Calculations on Mo1 N4 Ti1 Zr2 (I-4m2) ((001)-plane biaxial strain: -1%) with PET-OMAD-S (machine-learned potential) yield an energy relative to the unstrained cell of 4.590 meV/atom and a mean in-plane stress, positive in tension of -7.050 GPa.

Calculations on β-Si₃N₄ (P6₃/m) (under uniaxial strain of +2.4% in the [1-100] direction) with CHGNet 0.3.0 (machine-learned potential) yield an energy relative to the unstrained cell of 4.645 meV/atom and a uniaxial stress, positive in tension of 5.912 GPa.

Calculations on TaMo5 (Cmmm) (+1% biaxial strain in the (001) plane) with EAM (force field) yield an energy relative to the unstrained cell of 4.361 meV/atom and a mean in-plane stress, positive in tension of 4.340 GPa.

With PBEsol, we obtain for C49 TiSi2 (Cmcm) (+1.5% biaxial strain in the (001) plane) an energy relative to the unstrained cell of 4.858 meV/atom and a mean in-plane stress, positive in tension of 3.836 GPa.

With EAM (force field), we obtain for Ag (Fm-3m) (uniaxial strain ∥ [110]: +3%, transverse dimensions constant) an energy relative to the unstrained cell of 7.156 meV/atom and a uniaxial stress, positive in tension of 4.220 GPa.

Calculations on hexagonal CsMgCl₃ (P6₃/mmc) (+1% biaxial (0001) strain at constant perpendicular cell length) with PBE yield an energy relative to the unstrained cell of 0.300 meV/atom and a mean in-plane stress, positive in tension of 0.286 GPa.

Calculations on stannite Cu2HgSiTe4 (I-42m) (+1.5% uniaxial strain along [110], other dimensions held) with PBE yield an energy relative to the unstrained cell of 1.218 meV/atom.

With PBEsol, we obtain for Ta2WC3 (C2/m) (+2.4% uniaxial strain along [010]) (remark: doubtful) an energy relative to the unstrained cell of 8.743 meV/atom.

Calculations on CuAu-ordered InGaP2 (P-4m2) (+3% biaxial strain in the (001) plane) with PET-OMat-S (machine-learned potential) yield an energy relative to the unstrained cell of 12.82 meV/atom and a mean in-plane stress, positive in tension of 2.764 GPa.

Calculations on Fe2Ga3Al3 (P2/m) (+1% biaxial strain in the (001) plane) with PBE yield an energy relative to the unstrained cell of 1.898 meV/atom and a mean in-plane stress, positive in tension of 1.926 GPa.

Calculations on ordered GaP₀.₅Sb₀.₅ (P-4m2) ((001)-plane biaxial strain: +1.5%) with PBEsol yield an energy relative to the unstrained cell of 3.320 meV/atom and a mean in-plane stress, positive in tension of 1.531 GPa.

With CHGNet 0.3.0 (machine-learned potential), we obtain for Ba2 Mn1 O6 V1 (Pmm2) ((001)-plane biaxial strain: +1.5%) an energy relative to the unstrained cell of 2.693 meV/atom and a mean in-plane stress, positive in tension of 2.023 GPa.

Calculations on Ca1 Li1 Mg2 (P4/mmm) ((001)-plane biaxial strain: +2.4%) with PBE (remark: doubtful) yield an energy relative to the unstrained cell of 4.115 meV/atom.

With PBEsol, we obtain for InAlN2 (P3m1) (+1.5% uniaxial strain along [0001]) an energy relative to the unstrained cell of 2.529 meV/atom and a uniaxial stress, positive in tension of 4.304 GPa.

With PBE, we obtain for F2 Lu1 N1 P1 Sb1 (Pm) ((010)-plane biaxial strain: +2.4%) an energy relative to the unstrained cell of 7.823 meV/atom and a mean in-plane stress, positive in tension of 2.950 GPa.

Calculations on ordered Sn₀.₅Si₀.₅O₂ (C2) ((001)-plane biaxial strain: -1%) with MACE-MPA-0 (machine-learned potential) yield an energy relative to the unstrained cell of 0.649 meV/atom and a mean in-plane stress, positive in tension of -0.558 GPa.

Calculations on MgCdW2O8 (P2) (+3.6% uniaxial strain along [001]) with r2SCAN yield an energy relative to the unstrained cell of 8.826 meV/atom and a uniaxial stress, positive in tension of 6.858 GPa.

With CHGNet 0.3.0 (machine-learned potential), we obtain for alpha-rhombohedral B (uniaxial strain ∥ [1-100]: +1.5%, transverse dimensions constant) an energy relative to the unstrained cell of 1.207 meV/atom and a uniaxial stress, positive in tension of 2.615 GPa.

With MACE-MPA-0 (machine-learned potential), we obtain for Ir1 Pt1 Si4 Ti2 (Pm) ([010]–[100] shear strain: +0.75%) an energy relative to the unstrained cell of 0.093 meV/atom and a shear stress of 0.283 GPa.

Calculations on Nb1 O2 (I4₁/amd) ((110)-plane biaxial strain: -1%) with PET-OMAD-S (machine-learned potential) yield an energy relative to the unstrained cell of 1.837 meV/atom and a mean in-plane stress, positive in tension of -2.518 GPa.

Calculations on Ca3 F8 Zn1 (Cmmm) ((100)-plane biaxial strain: -1.2%) with MACE-MPA-0 (machine-learned potential) yield an energy relative to the unstrained cell of 2.288 meV/atom and a mean in-plane stress, positive in tension of -2.030 GPa.

With optB88-vdW, we obtain for hcp Au ((11-20)-plane biaxial strain: -0.5%) an energy relative to the unstrained cell of -0.086 meV/atom and a mean in-plane stress, positive in tension of -0.260 GPa.

With PBEsol, we obtain for ordered Zr₀.₂₅Ti₀.₇₅O₂ (C222) (under uniaxial strain of +3% in the [001] direction) an energy relative to the unstrained cell of 4.966 meV/atom and a uniaxial stress, positive in tension of 4.564 GPa.

Calculations on a nanosheet of ordered MoSe₀.₅S₁.₅ (uniaxial strain ε_xx = -1.2%, x ∥ shortest lattice vector) with Stillinger-Weber (force field) yield an energy relative to the unstrained cell of 1.271 meV/atom and a uniaxial stress, positive in tension of -1.179 N/m.